Calculated properties

monoclinic VTi (P21/m, #11) by PET-OMat-S (machine-learned potential) => bulk elastic modulus 126 GPa
monoclinic Gd2BaO3 (C2/m, #12) by GGA-PBEsol => bulk elastic modulus 117 GPa
monoclinic Cd2PbRb2S4 (C2/m, #12) by GGA-PBEsol => bulk elastic modulus 28 GPa
tetragonal CuLiFrPo2 (I-4m2, #119) by PET-MAD-S 1.6 (machine-learned potential) (remark: doubtful: it relaxed to a cell whose proportions differ from the given one's by over 8%) => bulk elastic modulus 23 GPa